We ran HSE06 on r2SCAN geometries on an In atom (bonded to 5 O at 2.05 to 2.17 Å) in amorphous In-Ga-O with In:Ga = 1:2 (pristine structure from quench run 6) (remark: such values missed their lab check, which had only other elements; a learned potential made the glass) and found that its quadrupole coupling constant C_Q of ¹¹⁵In is -292 MHz. We ran LAK on r2SCAN geometries on an In atom (with a share of the trapped electrons; neighbours O at 2.09, 2.19, 2.23 and 2.26 Å; nearest metal Zn at 2.94 Å; 1.9 Å from the defect) at an O vacancy (charge 0; the missing O was bonded to 1 In and 2 Zn; nearest metals Zn at 1.6 Å, Zn at 1.6 Å, In at 1.9 Å, Zn at 3.3 Å and Zn at 3.4 Å) in amorphous In-Zn oxide (In:Zn = 1:2) (remark: such values missed their lab check, which had only other elements; a learned potential made the glass) and found that its quadrupole coupling constant C_Q of ¹¹⁵In is 322 MHz and its η (EFG) is 0.17. When an In atom (bonded to 4 O; to 5 O without the defect; 2.48 Å from the defect) at an O vacancy holding two H (charge 0; as one H on metal and a hydroxyl; the missing O was bonded to 2 In and 1 Ga; nearest metals Ga at 1.9 Å, In at 2.3 Å, In at 2.5 Å, Zn at 3.2 Å and Zn at 3.8 Å) in amorphous multicomponent oxide with In, Ga and Zn cations in a mole ratio of 5:1:6 is calculated with HSE06 on r2SCAN geometries (remark: such values missed their lab check, which had only other elements; a learned potential made the glass; it may ionize in a larger cell), the quadrupole coupling constant C_Q of ¹¹⁵In is -386 MHz. We ran HSE06 on r2SCAN geometries on an In atom (neighbours O at 2.07, 2.11, 2.22, 2.22, 2.26 and 2.30 Å; nearest metal Ga at 3.06 Å; 2.69 Å from the defect) at interstitial H (charge +1; as a hydroxyl; nearest metals In at 2.4 Å, In at 2.6 Å, In at 2.7 Å, Ga at 2.8 Å and Ga at 2.8 Å) in amorphous multicomponent oxide with In, Ga and Zn cations in a mole ratio of 4:1:1 (remark: such values missed their lab check, which had only other elements; a learned potential made the glass; includes a lasting rearrangement of the glass) and found that its quadrupole coupling constant C_Q of ¹¹⁵In is 147 MHz and its η (EFG) is 0.83.